First-principles data

Calculations on Na3Ce2PrS6 (C2/m) with DFT-r2SCAN yield a site-projected moment m(Ce), neglecting Pr-4f moments of 0.99 μ_B.